Computed values

BaMnNiAs2 in I-4m2, tetragonal, spins 120° spiral / r²SCAN (remark: doubtful) / ΔE vs. the calculation with initially parallel spins 23.51 meV per Mn atom